YGa<sub>2</sub>N<sub>3</sub> [P-3m1, #164]
functional: r2SCAN
remark: doubtful
hole effective mass m<sub>h</sub>* harmonically averaged over directions: 0.705 mₑ

GaAlN<sub>2</sub> [Cm, #8]
functional: vdW-DF-cx
hole effective mass m<sub>h</sub>* harmonically averaged over directions: 0.566 mₑ

InGaTe<sub>2</sub>, freestanding sheet
functional: PBEsol
remark: doubtful
hole effective mass m<sub>h</sub>* harmonically averaged over directions: 0.234 mₑ

Mg<sub>2</sub>HfZrO<sub>6</sub> [I4/m, #87]
functional: PBEsol
remark: doubtful
hole effective mass m<sub>h</sub>* harmonically averaged over directions: 0.791 mₑ

SnWO<sub>5</sub> [I4mm, #107]
functional: PBE
remark: doubtful
hole effective mass m<sub>h</sub>* harmonically averaged over directions: 1.552 mₑ

Cu2InGaO4 [Pnnm], +1% biaxial strain in the (100) plane
functional: PBE
remark: doubtful
hole effective mass m<sub>h</sub>* harmonically averaged over directions: 3.201 mₑ

ScAlN<sub>2</sub> [R-3m, #166]
functional: revPBE
hole effective mass m<sub>h</sub>* harmonically averaged over directions: 0.487 mₑ

Janus SnSSe [P3m1, #156], under biaxial strain of +0.75% in the (0001) plane
functional: LDA
remark: doubtful
hole effective mass m<sub>h</sub>* harmonically averaged over directions: 0.597 mₑ

ZrSiC2 [P3m1]
functional: r2SCAN
hole effective mass m<sub>h</sub>* harmonically averaged over directions: 0.296 mₑ

Cs<sub>2</sub>NaAuCl<sub>6</sub> [I4/mmm, #139], under biaxial strain of -1.2% in the (110) plane
functional: PBEsol
remark: doubtful
hole effective mass m<sub>h</sub>* harmonically averaged over directions: 2.134 mₑ

PbSrNF [R3m, #160]
functional: PBEsol
hole effective mass m<sub>h</sub>* harmonically averaged over directions: 1.835 mₑ

PbSi<sub>5</sub>C<sub>6</sub> [P3m1, #156]
functional: GFN1-xTB (tight binding)
hole effective mass m<sub>h</sub>* harmonically averaged over directions: 1.513 mₑ
G<sub>H</sub>: 117.1 GPa
Hill Young's modulus E<sub>H</sub>: 289.8 GPa
elastic stiffness coefficient c<sub>11</sub>: 357.4 GPa
elastic stiffness coefficient c<sub>12</sub>: 113.9 GPa

Ge<sub>2</sub>As<sub>2</sub>Te<sub>5</sub> [P-3m1, #164]
functional: GLLB-SC
remark: doubtful: the k-points may have missed a band edge, or a crossing of bands
hole effective mass m<sub>h</sub>* harmonically averaged over directions: 0.076 mₑ

ScYAl<sub>2</sub>N<sub>4</sub> [Pm, #6]
functional: PBE
hole effective mass m<sub>h</sub>* harmonically averaged over directions: 1.447 mₑ

zinc-blende InP [F-43m], +1.2% biaxial strain in the (001) plane
functional: PBEsol
hole effective mass m<sub>h</sub>* harmonically averaged over directions: 0.093 mₑ
strain energy: 1.972 meV atom⁻¹
mean in-plane stress σ<sub>∥</sub> (positive = tensile): 1.027 GPa
experimental value: unstrained InP (F-43m): hole mass 0.64 m_e

Bi<sub>2</sub>Sb<sub>2</sub>S<sub>3</sub>Te<sub>3</sub> [Cm, #8], under biaxial strain of +2% in the (010) plane
functional: LDA
hole effective mass m<sub>h</sub>* harmonically averaged over directions: 0.240 mₑ

cubic titanium dioxide [Fm-3m, #225]
functional: LDA
hole effective mass m<sub>h</sub>* harmonically averaged over directions: 0.574 mₑ
experimental value: TiO2 (anatase, I41/amd): hole mass 0.8 m_e (298 K)

Pb<sub>2</sub>ZrSnO<sub>6</sub> [I4mm, #107]
functional: mBJ
hole effective mass m<sub>h</sub>* harmonically averaged over directions: 0.785 mₑ

WMo<sub>3</sub>Te<sub>8</sub> [Imm2, #44], under 6 GPa
functional: optB88-vdW
hole effective mass m<sub>h</sub>* harmonically averaged over directions: 1.181 mₑ

potassium hexafluoroplatinate(IV) [P-3m1, #164]
functional: PBE
remark: doubtful
hole effective mass m<sub>h</sub>* harmonically averaged over directions: 4.581 mₑ

CaMgNH [C2, #5]
functional: LAK
hole effective mass m<sub>h</sub>* harmonically averaged over directions: 1.232 mₑ

barium aluminum tantalate [P4/mmm, #123], under biaxial strain of -2% in the (001) plane
functional: PBEsol
remark: doubtful
hole effective mass m<sub>h</sub>* harmonically averaged over directions: 1.380 mₑ

ZnAl2Se4 [I-4], -3% uniaxial strain along [001]
functional: LDA
hole effective mass m<sub>h</sub>* harmonically averaged over directions: 0.461 mₑ
strain energy: 2.875 meV atom⁻¹
σ (uniaxial, tension positive): -1.279 GPa

Sn3SiC4 [P-43m]
functional: PBEsol
hole effective mass m<sub>h</sub>* harmonically averaged over directions: 0.500 mₑ
G<sub>H</sub>: 101.9 GPa
Hill Young's modulus E<sub>H</sub>: 250.5 GPa
elastic stiffness coefficient c<sub>11</sub>: 243.7 GPa
elastic stiffness coefficient c<sub>12</sub>: 108.9 GPa